First-principles data

Task: estimate the LAK on r2SCAN geometries result for an O atom (bonded to 2 In and 1 Ga; 3.92 Å from the defect) at an O vacancy holding two H (charge +2; as one H on metal and a hydroxyl; the missing O was bonded to 3 In and 1 Zn; nearest metals In at 2.1 Å, In at 2.1 Å, In at 2.6 Å, Zn at 2.7 Å and Ga at 3.2 Å) in amorphous InGaZnO₄ quenched at 3 K/ps (remark: such values missed their lab check; a learned potential made the glass).
Answer: C_Q (e²qQ/h) of ¹⁷O 5.44 MHz